DFT results

1. MoSTe [R3m, No. 160], biaxial ε$_{∥}$ = -0.8%, (0001) plane: r2SCAN+D3(BJ) E(ε) − E(0) 1.946 meV/atom, average in-plane normal stress (+ tensile, − compressive) -1.726 GPa
2. 2H-SiGe, biaxial ε$_{∥}$ = +2%, (0001) plane: GFN1-xTB (tight binding) E(ε) − E(0) 8.983 meV/atom, average in-plane normal stress (+ tensile, − compressive) 2.992 GPa